Computed values

According to DFT-PBEsol, a (01-12) slab of Ni4Ga2Ge5 (space group R-3m) (spin-paired calculation) has a work function of 4.51 eV.
According to r2SCAN+rVV10, a (10-14) slab of Y2ZrC2 (space group P-3m1) has a work function of 3.48 eV.
At the DFT (r2SCAN) level, a (1 0 7) slab of TiV2Mn2 (space group I4/mmm) shows a work function of 4.20 eV.
At the DFT (r2SCAN) level, a (21-30) slab of La3Th2Si3C (space group P6_3/mcm) shows a work function of 2.98 eV.
According to DFT (r2SCAN), a (1 0 1) slab of Pt3Ge (space group I4/mcm) has a work function of 5.32 eV.
At the DFT (r2SCAN) level, a (0001) slab of SrCu9Al4 (space group R-3m) shows a work function of 2.33 eV.
At the r2SCAN+rVV10 level, a (0 1 2) slab of Y2C2Te (space group Pnma) shows a work function of 3.15 eV.
According to DFT-PBEsol, a (10-10) slab of HgZr4N3 (space group P6_3/mmc) has a work function of 3.30 eV.
As measured, NbSi2 (P6222) has a work function of 4.34 eV. According to DFT (r2SCAN), the (102) surface of C11b NbSi2 (space group I4/mmm) has a work function of 4.57 eV.
At the DFT (r2SCAN) level, a (1 0 0) slab of Ru3Nb4O14 (space group P4_2/mnm) shows a work function of 5.81 eV.
At the DFT (r2SCAN) level, the (10-13) surface of Ti3O (space group P63/mmc) shows a work function of 3.92 eV.
According to DFT (r2SCAN), the (112) surface of MnPt (space group P4/mmm) has a work function of 4.41 eV.